DFT results

Hf3NbZn8 intermetallic in P3m1 was studied in PET-OMat-S (machine-learned potential), where its shear modulus (Hill average) equals 62.05 GPa, its Young's modulus (Hill average) equals 157.6 GPa, its elastic constant C11 equals 202.3 GPa, its elastic constant C12 equals 67.51 GPa, its elastic constant C13 equals 76.66 GPa and its elastic constant C33 equals 182.8 GPa.
Within r2SCAN, V2Cr2C3 in C2/m (+0.5% biaxial strain in the (001) plane) is found to have a density of states within about 0.2 eV of the Fermi level of 0.647 states/eV per atom, an energy relative to the unstrained cell of 0.746 meV/atom and a mean in-plane stress, positive in tension of 2.529 GPa.
Within r2SCAN, ZnCdGeSe4 in I-4 (biaxially strained by -1.5% in the (001) plane) is found to have a volume of 25.4 Å³ per atom.
Within r2SCAN, MgMnMo2O8 (magnesium manganese molybdenum oxide) in P2 is found to have a hole mass (harmonic mean over directions) of 1.371 m_e and a largest spin moment on one atom of 4.356 μB.
CrVO4-type gallium phosphate in Cmcm was studied in G0W0+BSE, where its refractive index at 589 nm with excitons equals 1.783. Measurements on GaPO4 (quartz type, P3121) find a refractive index of 1.603 (at 589 nm).
Within PBEsol+D3, Hg5MgS2Te4 in P3m1 (biaxially strained by -1.2% in the (0001) plane) is found to have a calculated band gap of 0.00 eV.
Within r2SCAN, aluminium monoxide (AlO) in Imm2 (biaxially strained by -1% in the (010) plane) is found to have a volume of 14.4 Å³ per atom.
Within rVV10, C18H10Cl2O2S2 in P-1 (-2.4% uniaxial strain along [100]) is found to have a lowest optical phonon at the zone centre (negative if imaginary) of 57.81 cm⁻¹.
Within r2SCAN, Mo2Ta4ZrHfC6 in Pm (biaxially strained by -0.75% in the (010) plane) is found to have a longest distance from Ta to its first shell of neighbours of 2.204 Å and a strain normal to the (010) plane of 0.504 %.
Mo2WPt6Cu3 intermetallic in Cmmm (biaxially strained by -1% in the (001) plane) was studied in HISS, where its density of states within about 0.4 eV of the Fermi level equals 0.394 states/eV per atom.
Within WC, LiLaSe2 in R-3m is found to have a hole mass (harmonic mean over directions) of 0.772 m_e.
Within TASK, In4Al2Sb3As3 in P-4m2 (+2.4% biaxial strain in the (001) plane) is found to have a median energy of the optical transitions of 4.285 eV.
Al5In2P6As in R3m was studied in r2SCAN, where its onset of strong absorption (10 per μm) equals 3.200 eV, its reflectance at 589 nm equals 27.10 %, its refractive index at 589 nm equals 3.171, its extinction coefficient at 589 nm equals 0.000, its refractive index at 193 nm equals 1.586 and its extinction coefficient at 193 nm equals 2.837.
Fe3Ru5 intermetallic in P2/m was studied in PBEsol, where its density of states within about 0.4 eV of the Fermi level equals 1.201 states/eV per atom and its largest spin moment on one atom equals 1.713 μB.
LiAl2B6 (lithium aluminum boride) in P6/mmm was studied in r2SCAN, where its energy of formation equals -0.16 eV per atom.
V2CoIrSi2 (vanadium cobalt iridium silicide) in P-4m2 was studied in PBEsol (remark: without LO-TO splitting), where its top optical phonon equals 414 cm⁻¹.
Within r2SCAN, Ag2PdO2 (silver palladium oxide) in Immm (biaxially strained by -1% in the (010) plane) is found to have a longest distance from Ag to its first shell of neighbours of 2.296 Å and a strain normal to the (010) plane of 0.783 %.
NaBeP in P63/mmc was studied in MACE-MPA-0 (machine-learned potential), where its volume equals 17.0 Å³ per atom.
SrVF6 (strontium vanadium fluoride) in R-3m ((10-11)-layered antiferromagnetic order) was studied in B3LYP, where its calculated band gap equals 3.40 eV.
Within LDA, stannite CdCu2SiTe4 (remark: doubtful: it includes the strain energy of another functional's geometry) is found to have an energy of formation of -0.13 eV per atom.
Within r2SCAN, Ta2Pt2AlIn intermetallic in P-4m2 is found to have a shear modulus (Hill average) of 81.20 GPa, a Young's modulus (Hill average) of 212.1 GPa, an elastic constant C11 of 299.4 GPa, an elastic constant C12 of 108.5 GPa and an elastic constant C13 of 139.6 GPa.
Within PBEsol, LaPd4Al3 intermetallic in C2/m (remark: doubtful: it relaxed to a cell whose proportions differ from the given one's by over 8%) is found to have a density of states within about 0.2 eV of the Fermi level of 0.507 states/eV per atom.
Within HISS+SOC, MgAg5 intermetallic in C2/m is found to have a density of states within about 0.2 eV of the Fermi level of 0.225 states/eV per atom.
Ni4Zr3Ge2Si2 in Immm was studied in r2SCAN, where its calculated band gap equals 0.00 eV.
Within SevenNet-0 (machine-learned potential), CaBaPBr in R-3m is found to have a lowest optical phonon at the zone centre (negative if imaginary) of 39.56 cm⁻¹.
Within HSEsol, Co2AgCu intermetallic in Pmma (remark: doubtful: the cells may be in different spin or electronic states, so their differences needn't come from the stated change) is found to have a density of states within about 0.4 eV of the Fermi level of 0.397 states/eV per atom, a spin polarisation near the Fermi level of -42.06 % and a largest spin moment on one atom of 2.045 μB.
Within LAK, BiSr2SbO6 in C2/m is found to have an energy of formation of -2.33 eV per atom.
Ta3TiMn8Ga4 intermetallic in Pm-3m was studied in PET-OMat-S (machine-learned potential), where its shear modulus (Hill average) equals 103.2 GPa, its Young's modulus (Hill average) equals 261.4 GPa, its elastic constant C11 equals 287.4 GPa, its elastic constant C12 equals 135.3 GPa, its elastic constant C44 equals 126.7 GPa and its Poisson's ratio (Hill average) equals 0.266.
Within r2SCAN, AuGeSb in F-43m (+1% uniaxial strain along [110]) is found to have a calculated band gap of 0.00 eV.
Within HSE06, RbAlS2 (rubidium aluminum sulfide) in C2/c is found to have an onset of strong absorption (10 per μm) of 5.485 eV, a reflectance at 589 nm of 9.476 %, a refractive index at 589 nm of 1.889, an extinction coefficient at 589 nm of 0.000, a refractive index at 193 nm of 2.759 and an extinction coefficient at 193 nm of 0.607.
Within SCAN, TaNbO4 (tantalum niobium oxide) in Pmn2_1 is found to have a density of states within about 0.4 eV of the Fermi level of 0.413 states/eV per atom.
Within r2SCAN, Pd3Cd in Pm-3m (remark: doubtful) is found to have a mean Fermi velocity of 3.415 10⁵ m/s.